Computed values

V2MoCr (P4/mmm), (110) surface, 4.2 Å film | DFT (PBEsol) | density of states within about 0.2 eV of the Fermi level 1.369 states/eV per atom
AuPt2 (I4/mmm, No. 139) | v2-sregTM | density of states within about 0.2 eV of the Fermi level 1.212 states/eV per atom | mean Fermi velocity 3.696 10⁵ m/s